1. surface reaction Ru(acac)2(CO)2* -> Ru(CH3C(O)CHC(CH2)O)(acac)(CO)2* + H* on the (10-15) surface of Ru precovered with 5.9 NH per nm², 1.69 nm² cell, acac: acetylacetonate: RPBE//rev-vdW-DF2 (remark: the search may have missed a lower arrangement of the layer; the reactant is unbound in this method, so this means little) transition-state energy relative to the adsorbed reactant 1.09 eV
2. Si(CH3)4 + CH3 → Si(CH2)(CH3)3 + CH4 (abstraction, gas phase): CCSD(T)//ωB97X-D3(BJ) (remark: the same calculation in ωB97M-V missed its lab check on activation energies) doublet TS enthalpy relative to isolated reactants (T = 298 K) 52.7 kJ/mol
3. α-cristobalite SiO2(101) with a single-silanol surface concentration of 4.9 × 10¹⁴ cm⁻², reaction O-H* + SiH2(NMe2)2 → O-SiH2(NMe2)* + HNMe2 (first ligand exchange), periodic cell with a 1.63 nm² cross section: HSE06-D3(BJ)//r2SCAN+rVV10 (remark: not checked against measurements; other bonds change too) final-state energy with the by-product desorbed, referenced to the isolated reactants -0.92 eV, ΔE (separated reactants → adsorbed products, before desorption) -1.68 eV, E_des of the gas-phase product 0.76 eV
4. non-crystalline Ga2O3, O atom (bonded to 3 Ga; 2.07 Å from the defect) at an O vacancy (charge +2; the missing O was bonded to 3 Ga; nearest metals Ga at 1.7 Å, Ga at 2.0 Å, Ga at 2.8 Å, Ga at 3.3 Å and Ga at 3.3 Å): DFT (r2SCAN) (remark: not checked against measurements; a learned potential made the glass; includes a lasting rearrangement of the glass; without the cell's charged background, about 0.2 eV higher per unit of positive charge; with the core hole its sign may differ) O 1s binding energy shift without final-state effects, relative to the O average in the defect-free film 0.18 eV, initial-state ΔBE(O 1s) vs. the same atom without the defect 0.38 eV
5. glassy HfO2, reaction Hf-O + H2S → Hf-SH + H-O of one molecule with one Hf-O bond, product state at one 2.12 Å bond chosen for a low-energy transition state, attacked Hf bonded to 7 O, leaving O bonded to 3 Hf at 103° and 141° to that bond: r2SCAN+rVV10 (remark: a learned potential made the glass; other bonds change too; the attacked bond doesn't fully break) Bader charge on the attacked Hf atom 2.56 e, Bader charge on the leaving O atom -1.37 e, net atomic charge of the molecule's S from Bader analysis -0.64 e, QTAIM charge of the transferred H atom 0.63 e
6. orthorhombic B4Co2Mo (space group Immm), (011) single crystal, in-plane transport perpendicular to [100], fully diffuse surface scattering (p = 0): r2SCAN + a Boltzmann size-effect model (remark: not checked against measurements; its bulk resistivity comes from a calculation that missed its lab check) line resistivity at 295 K (5 nm CD, aspect ratio 1) 61.6 uOhm cm, line resistivity at 295 K (10 nm CD, aspect ratio 1) 38.5 uOhm cm, line resistivity at 295 K (20 nm CD, aspect ratio 1) 26.6 uOhm cm
7. amorphous In-Zn-O with In:Zn = 5:1, In atom (bonded to 5 O at 2.04 to 2.41 Å), undefected host, quenched structure no. 7: r2SCAN with semicore states (remark: such values missed their lab check, which had only other elements; a learned potential made the glass) indium-115 quadrupolar coupling C_Q 171 MHz
8. HfO4Zr (space group Pc), H interstitial defect paired with Ta incorporated on the Hf sublattice, polar orthorhombic phase, Hf and Zr in alternate (001) planes, charge -1, C1 symmetry, local vibrational mode: the highest of 3, mainly a stretch of Ta-H: HSE06 at r2SCAN's lattice harmonic vibrational frequency 1664 1/cm
9. Mo (space group Im-3m), free-standing 4.91 nm thick (110) film, 22 atomic layers, 300 K, current along [001]: PBEsol + non-self-consistent spin-orbit coupling on rescaled r2SCAN geometries (remark: not checked against measurements) width-normalized ballistic conductance 79.8 G₀/nm, conductance per unit cross-section in the ballistic limit 1.27 ×10¹⁵ S/m², ballistic G/A as a fraction of the bulk value 0.980, conductivity relative to bulk at the same constant relaxation time 0.898
10. decomposition of adsorbed CHCO to adsorbed CH and adsorbed CO on the Ir(100) surface: harmonic transition-state theory on optB88-vdW//rev-vdW-DF2 (remark: the same calculation in rev-vdW-DF2 missed its lab check on barriers) base-10 logarithm of the forward reaction rate constant in s⁻¹ at 200 °C 8.7, base-10 logarithm of the forward reaction rate constant in s⁻¹ at 300 °C 9.5, base-10 logarithm of the forward reaction rate constant in s⁻¹ at 400 °C 10.1, log10 of the reverse rate constant in s⁻¹ at 300 °C, per site at unit coverages -2.6
11. La-doped orthorhombic Pbcn HfO2 with 6.25% of cation sites doped and charge-compensating O vacancies on 1.56% of O sites, on a (001) polar-phase template at -2% epitaxial strain, in its own energetically favored orientation, one Hf30La2O63 quasirandom configuration: DFT (r2SCAN) (remark: not checked against measurements) computed Eg (counting any defect levels) 3.87 eV
12. reaction Al(CH3CH(CH2)CH3)3* → Al(CH3CH(CH2)CH3)2* + CH3CH(CH2)CH3* on Al/Ni-terminated NiAl(110) precovered with 1.8 PF3 per nm², simulation cell of 1.64 nm² in the surface plane: harmonic transition-state theory on r2SCAN+rVV10//rev-vdW-DF2 (remark: the same calculation in rev-vdW-DF2 missed its lab check on clean surfaces' barriers; an adsorbed state may be short-lived; the saddle has no imaginary mode on a rigid slab; may be too fast, as any rise to the separated fragments isn't counted) base-10 logarithm of the forward reaction rate constant in s⁻¹ at 200 °C 11.0, base-10 logarithm of the forward reaction rate constant in s⁻¹ at 300 °C 11.2, base-10 logarithm of the forward reaction rate constant in s⁻¹ at 400 °C 11.4
13. reaction H2O* + O* → 2 OH* on Si-terminated Mo3Si(110) precovered with 11.8 O per nm², simulation cell of 1.35 nm² in the surface plane: r2SCAN+rVV10//rev-vdW-DF2 (remark: the same calculation in rev-vdW-DF2 missed its lab check on clean surfaces' barriers; the surface itself rearranges; the layer has a lower arrangement that the search missed; the layer rearranges into a higher form than its reference, and a lower one may exist; the top lies below the separated reactants or products) reverse reaction barrier with respect to separately adsorbed products 0.81 eV
14. rutile O2Sn, Be interstitial defect, lowest-energy structure on the migration pathway: DFT (PBEsol) (remark: not checked against measurements) Ω_rel for q = +2 with EF at the valence-band maximum 3.4 Å3, trace of the relaxation volume tensor for q = +2, EF at the CBM 20.6 Å3
15. GaN (space group P63mc), interstitial Ni at the perfect basal screw dislocation, Burgers vector 1/3⟨11-20⟩, line along ⟨11-20⟩, core structure: shuffle set, in the middle of a six-membered ring, one defect per 12.7 Å of line: dielectric-dependent r2SCAN hybrid on r2SCAN geometries (remark: the same calculation in r2SCAN missed its lab check in Si) defect–dislocation binding energy for q = +1, positive for attraction 2.30 eV
16. glassy InGaZnO4, reaction Zn-O + H2S → Zn-SH + H-O of one molecule with one Zn-O bond, at one 2.06 Å bond picked as typical, with the attacked Zn bonded to 5 O, and the leaving O to 1 Ga, 1 Zn and 2 In at angles of 95°, 104° and 125° to the bond, before the molecule comes: r2SCAN+rVV10 (remark: a learned potential made the glass) Bader charge on the attacked Zn atom 1.34 e, Bader charge on the leaving O atom -1.28 e